First-principles data

ordered Sn₀.₅Si₀.₅O₂ (C222₁), nitrogen dopant on an oxygen site (site 1 of 2), 1 of 16 replaced by PBEsol -> total magnetic moment per cell 1 μ_B, highest spin moment of any atom 0.565 μ_B
ZnCo₂S₄ (I4₁/amd), phosphorus dopant on a sulfur site, 1 of 16 replaced by PBE (remark: doubtful: the moment doesn't fit the electron count, so bands are partly filled on this k-mesh) -> total magnetic moment per cell 0.659 μ_B, highest spin moment of any atom 0.093 μ_B
Sr₂GaVO₆ (Fm3̄m), fluorine dopant on an oxygen site, 1 of 24 replaced by PBE -> total magnetic moment per cell 1 μ_B, highest spin moment of any atom 0.241 μ_B
CuCrS2 (R3m), neutral H interstitial, 28-atom cell by PBEsol+U -> total magnetic moment per cell 21.99 μ_B, highest spin moment of any atom 2.915 μ_B
K2ClBr (R-3m), neutral Cl vacancy, 28-atom cell by PBEsol -> total magnetic moment per cell 1.002 μ_B, highest spin moment of any atom 0.010 μ_B
ScYN₂ (P3m1), cadmium dopant on a scandium site (site 2 of 3), 1 of 9 replaced by r2SCAN (remark: doubtful: the moment doesn't fit the electron count, so bands are partly filled on this k-mesh) -> total magnetic moment per cell 0.598 μ_B, highest spin moment of any atom 0.043 μ_B
InAl₂Sb₃ (I4̄m2), neutral hydrogen in an interstitial position, supercell of 30 atoms by TPSS -> total magnetic moment per cell 1 μ_B, highest spin moment of any atom 0.183 μ_B
Hf₂Si₃C₅ (Cm), tantalum dopant on a hafnium site (site 1 of 2), 1 of 6 replaced by LAK -> total magnetic moment per cell 1 μ_B, highest spin moment of any atom 0.170 μ_B